DFT results

At the DFT (r2SCAN) level, β-MoGe2 (space group I4/mmm) shows a shear modulus G of 151 GPa and a Young modulus of 353 GPa.
According to DFT (r2SCAN), Pt₃O₄ (platinum(II,IV) oxide) (space group Pm3̄n) has a shear modulus G of 62 GPa and a Young modulus of 172 GPa.
At the r2SCAN+rVV10 level, the lithium iron tungsten oxide Li₂FeW₂O₈ (space group P1̄) shows a shear modulus G of 60 GPa and a Young modulus of 154 GPa.
At the DFT (r2SCAN) level, the lanthanum gallium nitride La₃GaN (space group Pm3̄m) shows a shear modulus G of 45 GPa and a Young modulus of 110 GPa.
According to DFT (r2SCAN), V3N2 (space group R-3c) has a shear modulus G of 137 GPa and a Young modulus of 356 GPa.
According to DFT (PBEsol), the gallium zirconium nitride GaZr₄N₃ (space group P6₃/mmc) has a shear modulus G of 120 GPa and a Young modulus of 299 GPa.
According to DFT (r2SCAN), the chromium nickel phosphide CrNiP (space group Pnma) has a shear modulus G of 98 GPa and a Young modulus of 247 GPa.
At the r2SCAN+rVV10 level, GePb₄Te₅ (space group R3̄m) shows a shear modulus G of 30 GPa and a Young modulus of 74 GPa.